Computed values

Q: What does r²SCAN give for Pd5TlAs (P4/mmm, tetragonal)?
A: The density ρ is 11.66 g/cm^3, the energy above the convex hull of competing phases is -57 meV per atom, the cohesive energy (E_coh) is 4.01 eV per atom and the electronic DOS g(EF) is 0.15 per eV per atom.

Task: estimate the HSE result for Cs2Sn4Se9 (P1).
Answer: computed lowest direct bandgap 1.67 eV